Compound & Symmetry & Case & Method & Remark & Result & experimental value \\
\hline
La6MoO12 & R-3 & at 4 GPa & PBEsol & - & cell volume per atom 15 Å^3/atom & - \\
ordered ZnS0.8Te0.2 & R3m, #160 & under an applied pressure of 1.5 GPa & SevenNet-0+D3(BJ) (machine-learned potential) & - & lowest q = 0 optical phonon frequency ν_opt (minus sign if imaginary) 24.77 cm-1 & - \\
ordered Ga2.5Al0.5N2As & P3m1, #156 & - & HSE06 & - & DOS near EF (about ±0.4 eV) 0.073 states/eV per atom & - \\
ordered Ga0.4Al0.6N & R3m, #160 & - & r2SCAN & - & ρ_calc 4.462 g cm⁻³; avg. NN distance rNN 1.903 Å; unit-cell edge length a 3.126 Å; c lattice constant 38.31 Å; N-site bond length averaged over the 4 nearest neighbours 1.915 Å & - \\
Co2MoTi2Ta & Fmm2, #42 & - & SevenNet-l3i5 (machine-learned potential) & - & polycrystalline shear modulus in the Voigt-Reuss-Hill approximation 45.33 GPa; E_VRH 126.5 GPa; Poisson's ratio (Voigt–Reuss–Hill average) 0.395; polycrystalline longitudinal elastic wave velocity vl 5.307 km s⁻¹; speed of sound (shear waves, polycrystal) 2.209 km s⁻¹; Debye temperature from elastic constants 304.3 K & - \\
Ga2AlBAs4 & R3m & - & HSE06 & doubtful: it includes the strain energy of another functional's geometry & formation enthalpy -0.3 eV per atom & - \\
Zr4AuCu & Cmmm & - & PBEsol & - & cell volume per atom 20 Å^3/atom & - \\
Sn4NiIr & P4/mmm, #123 & - & SevenNet-0 (machine-learned potential) & - & bulk modulus B 92 GPa & - \\
AlBAs2 & Pmn21, #31 & - & PBEsol & - & cell volume per atom 18 Å^3/atom & - \\
Ba4AgAs & P2/m & - & rVV10 & - & cell volume per atom 50 Å^3/atom & - \\
ordered Sc0.4Ga0.2Al0.4N & R3m, #160 & fixed Sc2InAl2N5 cell & evGW@r2SCAN & - & calculated Eg (direct) 3.284 eV & - \\
GeS2 (germanium(IV) sulfide) & P21/c, #14 & - & HSE06+D3(BJ) & - & formation enthalpy -0.5 eV per atom & GeS2 (phase not stated): formation enthalpy = -125.4 kJ/mol (298 K) \\